Calculated properties

At the scalar-relativistic CCSD(T) level, a neutral Cu atom interacting with a neutral In atom in vacuum (most stable electronic state found, E = 0 for the dissociated atoms) (remark: not checked against measurements) shows an interaction energy (0.8 Å apart) of 399.2 eV, an interaction energy (0.9 Å apart) of 252.2 eV, an interaction energy (1.2 Å apart) of 63.53 eV, an interaction energy (1.3 Å apart) of 39.88 eV, an interaction energy (1.4 Å apart) of 25.02 eV and an interaction energy (1.5 Å apart) of 15.49 eV.
According to scalar-relativistic ωB97M-V, a neutral S atom interacting with a neutral Sc atom in vacuum (most stable electronic state found, E = 0 for the dissociated atoms) (remark: not checked against measurements) has an interaction energy (1.6 Å apart) of 1.967 eV, an interaction energy (1.8 Å apart) of -2.702 eV and an interaction energy (2 Å apart) of -4.399 eV.
At the scalar-relativistic CCSD(T) level, a neutral P atom interacting with a neutral Zr atom in vacuum (most stable electronic state found, E = 0 for the dissociated atoms) (remark: not checked against measurements) shows an interaction energy (0.6 Å apart) of 658.8 eV, an interaction energy (0.7 Å apart) of 407.3 eV, an interaction energy (0.8 Å apart) of 266.5 eV, an interaction energy (0.9 Å apart) of 175.5 eV, an interaction energy (1 Å apart) of 114.4 eV and an interaction energy (1.1 Å apart) of 73.28 eV.
At the scalar-relativistic ωB97M-V level, a neutral Se atom interacting with a neutral Re atom in vacuum (most stable electronic state found, E = 0 for the dissociated atoms) (remark: not checked against measurements) shows an interaction energy (0.8 Å apart) of 517.9 eV and an interaction energy (0.9 Å apart) of 318.6 eV.
According to scalar-relativistic PBE0, a neutral Zn atom interacting with a neutral Tc atom in vacuum (most stable electronic state found, E = 0 for the dissociated atoms) (remark: not checked against measurements) has an interaction energy (0.3 Å apart) of 8196.7 eV, an interaction energy (0.35 Å apart) of 5514.8 eV, an interaction energy (0.4 Å apart) of 3814.6 eV, an interaction energy (0.45 Å apart) of 2728.6 eV, an interaction energy (0.5 Å apart) of 2009.9 eV and an interaction energy (0.6 Å apart) of 1061.4 eV.
According to scalar-relativistic ωB97M-V, a neutral Ge atom interacting with a neutral As atom in vacuum (most stable electronic state found, E = 0 for the dissociated atoms) (remark: not checked against measurements) has an interaction energy (0.6 Å apart) of 936.1 eV, an interaction energy (0.7 Å apart) of 544.5 eV, an interaction energy (0.8 Å apart) of 305.9 eV, an interaction energy (0.9 Å apart) of 179.1 eV, an interaction energy (1 Å apart) of 109.2 eV and an interaction energy (1.1 Å apart) of 68.36 eV.
At the scalar-relativistic MP2 level, an isolated pair of neutral Mn and Cs atoms (lowest electronic state found, relative to the separate atoms) (remark: not checked against measurements) shows an interaction energy (0.9 Å apart) of 259.5 eV, an interaction energy (1 Å apart) of 162.4 eV, an interaction energy (1.1 Å apart) of 105.2 eV, an interaction energy (1.2 Å apart) of 70.67 eV, an interaction energy (1.3 Å apart) of 46.57 eV and an interaction energy (1.4 Å apart) of 30.45 eV.
According to scalar-relativistic CCSD(T), a neutral Zn atom interacting with a neutral Lu atom in vacuum (most stable electronic state found, E = 0 for the dissociated atoms) (remark: not checked against measurements) has an interaction energy (1.5 Å apart) of 18.66 eV, an interaction energy (1.6 Å apart) of 12.97 eV, an interaction energy (1.8 Å apart) of 6.543 eV, an interaction energy (2.2 Å apart) of 1.357 eV, an interaction energy (2.4 Å apart) of 0.358 eV and an interaction energy (2.6 Å apart) of -0.117 eV.
According to scalar-relativistic ωB97M-V, a neutral H atom interacting with a neutral Cu atom in vacuum (most stable electronic state found, E = 0 for the dissociated atoms) (remark: not checked against measurements) has an interaction energy (0.25 Å apart) of 398.2 eV, an interaction energy (0.3 Å apart) of 254.9 eV, an interaction energy (0.35 Å apart) of 168.4 eV, an interaction energy (0.4 Å apart) of 114.4 eV, an interaction energy (0.45 Å apart) of 79.78 eV and an interaction energy (0.5 Å apart) of 56.82 eV.
According to scalar-relativistic LDA, a neutral Na atom interacting with a neutral Bi atom in vacuum (most stable electronic state found, E = 0 for the dissociated atoms) (remark: not checked against measurements; lacks spin-orbit coupling, which matters here) has an interaction energy (0.9 Å apart) of 187.3 eV, an interaction energy (1 Å apart) of 119.3 eV, an interaction energy (1.1 Å apart) of 76.70 eV, an interaction energy (1.2 Å apart) of 50.06 eV, an interaction energy (1.3 Å apart) of 33.26 eV and an interaction energy (1.4 Å apart) of 22.47 eV.
At the scalar-relativistic PBE0 level, a neutral Hf atom interacting with a neutral Os atom in vacuum (most stable electronic state found, E = 0 for the dissociated atoms) (remark: not checked against measurements) shows an interaction energy (0.45 Å apart) of 7237.3 eV, an interaction energy (0.5 Å apart) of 5084.0 eV, an interaction energy (0.6 Å apart) of 2570.6 eV, an interaction energy (0.7 Å apart) of 1382.3 eV, an interaction energy (0.8 Å apart) of 777.9 eV and an interaction energy (0.9 Å apart) of 448.3 eV.
According to scalar-relativistic Hartree-Fock, a neutral Ni atom interacting with a neutral Zn atom in vacuum (most stable electronic state found, E = 0 for the dissociated atoms) (remark: not checked against measurements) has an interaction energy (1.2 Å apart) of 38.87 eV, an interaction energy (1.3 Å apart) of 25.58 eV, an interaction energy (1.4 Å apart) of 17.34 eV, an interaction energy (1.5 Å apart) of 11.99 eV, an interaction energy (1.6 Å apart) of 8.349 eV and an interaction energy (1.8 Å apart) of 4.452 eV.
According to scalar-relativistic MP2, a neutral Ti atom interacting with a neutral Tl atom in vacuum (most stable electronic state found, E = 0 for the dissociated atoms) (remark: not checked against measurements; lacks spin-orbit coupling, which matters here) has an interaction energy (1.8 Å apart) of 8.088 eV, an interaction energy (2 Å apart) of 3.301 eV, an interaction energy (2.2 Å apart) of 0.447 eV and an interaction energy (2.4 Å apart) of -0.144 eV.
According to scalar-relativistic r2SCAN, a neutral I atom interacting with a neutral Ta atom in vacuum (most stable electronic state found, E = 0 for the dissociated atoms) (remark: not checked against measurements; lacks spin-orbit coupling, which matters here) has an interaction energy (1.1 Å apart) of 198.3 eV, an interaction energy (1.2 Å apart) of 131.6 eV, an interaction energy (1.3 Å apart) of 88.84 eV, an interaction energy (1.4 Å apart) of 59.86 eV, an interaction energy (1.5 Å apart) of 39.59 eV and an interaction energy (1.6 Å apart) of 25.49 eV.
At the scalar-relativistic Hartree-Fock level, a neutral Mo atom interacting with a neutral I atom in vacuum (most stable electronic state found, E = 0 for the dissociated atoms) (remark: not checked against measurements) shows an interaction energy (0.8 Å apart) of 646.5 eV, an interaction energy (0.9 Å apart) of 414.0 eV, an interaction energy (1 Å apart) of 274.8 eV, an interaction energy (1.1 Å apart) of 185.9 eV, an interaction energy (1.2 Å apart) of 127.2 eV and an interaction energy (1.3 Å apart) of 87.86 eV.
According to scalar-relativistic r2SCAN, a neutral Ti atom interacting with a neutral Mn atom in vacuum (most stable electronic state found, E = 0 for the dissociated atoms) (remark: not checked against measurements; r2SCAN's free Ti atom has a configuration that isn't the lowest in CCSD(T)) has an interaction energy (0.8 Å apart) of 153.0 eV, an interaction energy (0.9 Å apart) of 86.64 eV, an interaction energy (1 Å apart) of 49.20 eV, an interaction energy (1.1 Å apart) of 26.85 eV, an interaction energy (1.2 Å apart) of 13.46 eV and an interaction energy (1.3 Å apart) of 5.829 eV.
At the scalar-relativistic PBE0 level, a neutral Ge atom interacting with a neutral Hf atom in vacuum (most stable electronic state found, E = 0 for the dissociated atoms) (remark: not checked against measurements; lacks spin-orbit coupling, which matters here) shows an interaction energy (1.6 Å apart) of 11.00 eV, an interaction energy (1.8 Å apart) of 2.893 eV, an interaction energy (2 Å apart) of -0.781 eV and an interaction energy (2.2 Å apart) of -2.179 eV.
At the scalar-relativistic r2SCAN level, an isolated pair of neutral Cl and Co atoms (lowest electronic state found, relative to the separate atoms) (remark: not checked against measurements) shows an interaction energy (0.5 Å apart) of 880.4 eV, an interaction energy (0.6 Å apart) of 503.7 eV and an interaction energy (0.7 Å apart) of 277.4 eV.
At the scalar-relativistic LDA level, an isolated pair of neutral Y and Hf atoms (lowest electronic state found, relative to the separate atoms) (remark: not checked against measurements) shows an interaction energy (0.35 Å apart) of 9471.2 eV, an interaction energy (0.4 Å apart) of 6485.3 eV, an interaction energy (0.45 Å apart) of 4568.3 eV, an interaction energy (0.5 Å apart) of 3249.7 eV, an interaction energy (0.6 Å apart) of 1692.5 eV and an interaction energy (0.7 Å apart) of 954.1 eV.
According to scalar-relativistic Hartree-Fock, a neutral Br atom interacting with a neutral Rh atom in vacuum (most stable electronic state found, E = 0 for the dissociated atoms) (remark: not checked against measurements) has an interaction energy (1.5 Å apart) of 18.71 eV, an interaction energy (1.6 Å apart) of 11.66 eV, an interaction energy (1.8 Å apart) of 3.849 eV, an interaction energy (2 Å apart) of 0.184 eV and an interaction energy (2.2 Å apart) of -1.499 eV.
At the scalar-relativistic r2SCAN level, an isolated pair of neutral N and Lu atoms (lowest electronic state found, relative to the separate atoms) (remark: not checked against measurements) shows an interaction energy (1.1 Å apart) of 22.12 eV, an interaction energy (1.2 Å apart) of 11.42 eV, an interaction energy (1.3 Å apart) of 4.964 eV, an interaction energy (1.4 Å apart) of 1.001 eV, an interaction energy (1.5 Å apart) of -1.439 eV and an interaction energy (1.6 Å apart) of -2.880 eV.
At the scalar-relativistic Hartree-Fock level, an isolated pair of neutral Tc and Cd atoms (lowest electronic state found, relative to the separate atoms) (remark: not checked against measurements) shows an interaction energy (2.4 Å apart) of 1.666 eV and an interaction energy (2.6 Å apart) of 1.053 eV.
At the scalar-relativistic r2SCAN level, a neutral Ni atom interacting with a neutral Y atom in vacuum (most stable electronic state found, E = 0 for the dissociated atoms) (remark: not checked against measurements) shows an interaction energy (0.25 Å apart) of 11062.7 eV, an interaction energy (0.3 Å apart) of 7197.6 eV, an interaction energy (0.35 Å apart) of 4788.2 eV, an interaction energy (0.4 Å apart) of 3336.7 eV, an interaction energy (0.45 Å apart) of 2387.2 eV and an interaction energy (0.5 Å apart) of 1738.4 eV.
At the scalar-relativistic r2SCAN level, a neutral Sn atom interacting with a neutral Bi atom in vacuum (most stable electronic state found, E = 0 for the dissociated atoms) (remark: not checked against measurements; lacks spin-orbit coupling, which matters here) shows an interaction energy (1.2 Å apart) of 150.8 eV, an interaction energy (1.3 Å apart) of 97.87 eV, an interaction energy (1.4 Å apart) of 63.94 eV, an interaction energy (1.5 Å apart) of 41.83 eV, an interaction energy (1.6 Å apart) of 27.19 eV and an interaction energy (1.8 Å apart) of 10.68 eV.